Computed values

crystal; space group; method; decrease in HSE06 Eg on switching to the FM configuration [eV]; HSE06 electronic gap with all magnetic moments aligned parallel [eV]
orthorhombic iron orthotantalate; Cmmm, #65; HSE06; 0.59; 2.71
elpasolite K₂NaCrF₆; -; HSE06; 0.08; 5.90
monoclinic Na₂FeScO₄; P2/m, #10; HSE06; 0.09; 3.14
NaMnCl3; R-3; HSE06; 0.10; 5.27